DFT results

Task: estimate the PBE+D3(BJ) result for tetragonal AuGa₂ in I4/mcm, #140.
Answer: DOS near EF (about ±0.4 eV) 0.344 states/eV per atom

Task: estimate the DFT (PBEsol) result for the (010) surface of C54 TiGe2 in Fddd (10.7 Å film).
Answer: DOS near EF (about ±0.2 eV) 0.535 states/eV per atom